Calculated properties

When titanium orthosilicate (space group P-6m2) (+1% [1-100] uniaxial strain) is calculated with PET-OMAD-S (machine-learned potential) (remark: without LO-TO splitting), the top zone-centre optical mode is 1183 1/cm.

We ran DFT (PBEsol) on ZrSiC2 (space group P3m1) (+2% (0001) biaxial strain, out-of-plane dimension fixed) (remark: without LO-TO splitting) and found that its top zone-centre optical mode is 818 1/cm.

We ran MACE-MPA-0 (machine-learned potential) on GaAl4P5 (space group Imm2) (remark: without LO-TO splitting) and found that its top zone-centre optical mode is 441 1/cm.

When SnGe2O6 (space group C2/c) is calculated with r2SCAN meta-GGA (remark: without LO-TO splitting), the top zone-centre optical mode is 984 1/cm.

When Co9WTaTi (space group P3m1) is calculated with EAM (force field) (remark: without LO-TO splitting), the top zone-centre optical mode is 338 1/cm.

We ran DFT-LDA on Al3PAsSb (space group P3m1) (remark: without LO-TO splitting) and found that its top zone-centre optical mode is 432 1/cm.

When δ-lithium aluminium oxide is calculated with DFT (PBEsol) (remark: without LO-TO splitting), the top zone-centre optical mode is 633 1/cm.

We ran r2SCAN meta-GGA on GaAlN2 (space group Pmc21) (remark: without LO-TO splitting) and found that its top zone-centre optical mode is 732 1/cm.